formula  symmetry  case  functional  calculated band gap [eV]  experiment
trigonal HfSSe3Ta  P3m1  lattice parameters set to HfVSSe3 values  DFT-HSE06  0.0  -
orthorhombic O8Si3Ti  C222  -  DFT-HSE06  4.8  -
rhombohedral HgIn  R-3m  -1.2% biaxial strain parallel to (0001)  LDA+SOC  0.0  unstrained HgIn (R-3m): band gap = 0 eV (a metal, no gap)
orthorhombic ordered Ge0.5Si0.5O2  Imm2  at 2.5 GPa  DFT (LDA)  4.5  -